DFT results

We ran r2SCAN-D4//ωB97X-D3(BJ) on H⁺ fragment ion production via e⁻ + AlH2(NH2) → AlH(NH2) + H⁺ + 2e⁻ in the gas phase (remark: not checked against measurements) and found that its thermodynamic threshold energy at 0 K is 17.07 eV.

We ran ωB97M-V//ωB97X-D3(BJ) on the gas-phase dissociative ionization e⁻ + Al(iBu) → Al + iBu⁺ (rearranged) + 2 e⁻ (remark: not checked against measurements) and found that its thermodynamic threshold energy at 0 K is 9.22 eV.

We ran PBE0-D3(BJ)//ωB97X-D3(BJ) on the gas-phase dissociation GeH2I → GeH2 + I (remark: not checked against measurements) and found that its bond dissociation energy at 0 K is 2.01 eV.

When a Mo atom (bonded to 5 Cl, and to Ni of the surface) of intact adsorbed MoCl5 on bare NiAl(110) (coverage 1.08 per nm²) is calculated with r2SCAN+rVV10 (remark: may be in another magnetic state), the minimum bond distance r_min(Mo–Cl) is 2.34 Å, the longest Mo–Cl bond is 2.49 Å, the Mo–Ni bond length to the surface is 2.61 Å and the vertical offset Δz from the highest non-H atom of the pre-adsorption surface is 2.4 Å.

We ran rev-vdW-DF2 on Ni(iPr-amd)2 adsorbed on Ni/Si-terminated NiSi(111) precovered with 2.6 H per nm² (1.54 nm² cell, iPr-amd: N,N'-diisopropylacetamidinate) (remark: the surface itself rearranges; the layer rearranges into a higher form than its reference, and a lower one may exist) and found that its smallest bond length between Ni of the adsorbate and Si of the surface is 2.23 Å, its shortest bond from adsorbate Ni to surface Ni is 2.66 Å, its smallest bond length between N of the adsorbate and Ni of the surface is 2.04 Å, its smallest bond length between N of the adsorbate and Si of the surface is 1.82 Å, its d_max(C-C) within the adsorbate is 1.54 Å and its d_max(Ni-N) within the adsorbate is 2.06 Å.

When the gas-phase dissociation W(OMe)3⁺ → W(OMe)2⁺ + OCH3 is calculated with ωB97M-V//ωB97X-D3(BJ) (remark: not checked against measurements), the 0 K dissociation energy is 4.83 eV.

When H2O2 on an unpassivated Si0.5Ge0.5(100) film surface, buckled dimers, primitive (2×2) reconstruction (0.82 intact molecules per nm²) is calculated with r2SCAN+rVV10 (remark: one random arrangement of the alloy; at best metastable, as a reacted form is lower in r2SCAN+rVV10), the Bader charge on the adsorbate (net, positive for electron loss) is -0.16 e and the adsorption-induced vacuum level shift is -0.13 eV.

When free-standing 2H-WS2 monolayer with an adsorbed Sc atom is calculated with r2SCAN+rVV10+SOC (remark: such values missed their lab check), the acceptor ionization energy (0/1−) is 2.05 eV, the trap depth E_c − E_t (0/1−) is -0.34 eV and the Fermi-level position of the 0/-1 charge-state transition, with the vacuum level as zero is -3.68 eV.

When F⁺ fragment ion production via e⁻ + SeF3 → SeF2 + F⁺ + 2e⁻ in the gas phase is calculated with CCSD(T)//ωB97X-D3(BJ) (remark: not checked against measurements), the thermodynamic threshold energy at 0 K is 19.92 eV.

When oxygen vacancy (V_O) close to the interface between amorphous HfO2 and amorphous In2O3 (0.5 Å into the amorphous In2O3 from interface 2, total charge 0, reaction: the O vacancy + H2 → 2 H on its cations) is calculated with r2SCAN meta-GGA (remark: one path at one site in one model; only H's modes are counted, with one too many at the saddle; not checked against measurements), the ΔE_ZPE‡ (forward, H) is -0.033 eV, the ZPE correction to the forward barrier (D) is -0.023 eV, the change in reverse barrier height due to zero-point energy, H case is -0.044 eV, the ΔZPE of the reverse barrier with deuterium is -0.031 eV, the zero-point energy correction to the reaction energy, with hydrogen is 0.011 eV and the ΔE_ZPE (reaction, D) is 0.008 eV.

When Si–Si bond scission by HF2⁻ in water for the silicon model cluster Si(OH)3–SiH3 (explicit solvation by 3 further H2O, 1 mol dm⁻³ etchant, by an associative mechanism) is calculated with PBE0-D3(BJ)/SMD//B3LYP-D4 (remark: this method missed its lab check), the activation free energy at 25 °C (largest rise from the reactants or any earlier minimum) is 51.3 kJ/mol and the log10 k (Eyring, per bond, k in s⁻¹, 25 °C, 1 M etchant) is 3.8.

We ran RPBE//rev-vdW-DF2 on the reaction HCHO* → CH2* + O* on Si-terminated MnP-type RhSi(011) (axes b < a < c) and found that its forward activation barrier from the adsorbed reactant is 1.21 eV and its E_TS − E(gas-phase reactant) is 0.25 eV.

When gaseous Nb(OEt)4 (name: tetraethoxoniobium) is calculated with binary-encounter-Bethe (BEB) theory on Hartree-Fock orbitals with an ωB97M-V threshold (remark: not checked against measurements; Hartree-Fock's electronic state may differ from DFT's), the maximum total ionisation cross section by electron impact is 31.0 Å² and the electron energy at the peak of the ionisation cross section is 83 eV.

When an O atom (bonded to 2 In, 1 Ga and 1 Zn at 1.85 to 2.19 Å) in amorphous InGaZnO4 cooled from the melt at 3 K/ps (pristine structure from quench run 8) is calculated with LAK on r2SCAN geometries (remark: such values missed their lab check; a learned potential made the glass), the ¹⁷O NMR quadrupolar coupling parameter C_Q is 2.13 MHz.

When wurtzite Al0.75Sc0.25N containing 8.33 at.% yttrium relative to total cations (film orientation (0001), +1% biaxial strain, single quasi-random Al32Sc12Y4N48 supercell, lowest unconstrained path located for switching 48 formula units) is calculated with DFT-LDA (remark: not checked against measurements), the polarization switching barrier is 58.3 meV per formula unit.

We ran HSE06-D3(BJ)//r2SCAN+rVV10 on the reaction O-Hf(NMe2)3* + O → O-Hf(NMe2)2(NMeCH2)* + OH (hydrogen abstraction by a radical; following O-H* + Hf(NMe2)4 → O-Hf(NMe2)3* + HNMe2; the grafted Hf is bonded to two O of the surface) on hydroxylated m-HfO2(-111) with 2.3 terminal and 2.3 bridging OH groups per nm² (cell cross-section 1.31 nm² parallel to the surface) (remark: not checked against measurements) and found that its energy of reaction between isolated reactants and isolated products is -0.63 eV and its E_rxn at the most stable site found (separated products vs. separated reactants) is -0.70 eV.